| compound | method | remark | result |
|---|---|---|---|
| TaN on BP(110) | r2SCAN with HSE06 band edges | this method failed a lab check: a barrier's change between two contacts on one III–V crystal; this method failed a lab check: a barrier's change between two nitrides or other such compounds on Si or Ge | electron injection barrier 1.58 eV; hole injection barrier 0.368 eV |
| Er3Si5/cadmium selenide (0001) interface | r2SCAN | - | γ_int -1.14 J m⁻² |
| film of zinc(0001) on aluminum fluoride (01−12) | r2SCAN+rVV10 | - | interface spacing 2.54 Å |
| titanium hydride (101) deposited on silver(III) oxide (010) | r2SCAN+rVV10 | - | closest atomic contact across the interface 1.68 Å; potential step due to the interface dipole -2.13 eV |